Calculated properties

hybrid DFT (HSE06) predicts that FeSn(BO$_{3}$)$_{2}$ (R-3, #148) has a calculated least direct gap of 3.09 eV, a density of 4.92 g/cm³ and an energy above competing phases of -2 meV/atom. DFT (r2SCAN) predicts that Sr$_{2}$CaTeO$_{6}$ (P2$_{1}$/c, #14) has a density of 5.23 g/cm³, an energy above competing phases of -39 meV/atom and a cohesive energy of 5.12 eV/atom. DFT (r2SCAN) predicts that Cr3Si-type Nb$_{3}$Si(111) has a work function of 3.75 eV. r2SCANh predicts that MgCd$_{11}$Zn$_{4}$S$_{16}$ (I-42m, #121) has a net moment of 0.00 μB per atom. DFT (r2SCAN) gives the (310) surface of YNi4Zn8 (I4/mmm) (no spin) a surface energy of 1.54 J/m². DFT (r2SCAN) gives Y$_{3}$MgO (Pm-3m, #221) a density of 4.51 g/cm³, an energy above competing phases of 28 meV/atom, a cohesive energy of 4.69 eV/atom and a states at Fermi level of 0.45 per eV per atom. DFT (r2SCAN) predicts that L21 Co$_{2}$MnGa has a mean energy of a set of vacancies of 1.02 eV. r2SCAN+rVV10 predicts that the (113) surface of LaAuBi2 (P4/nmm) has a work function of 3.99 eV.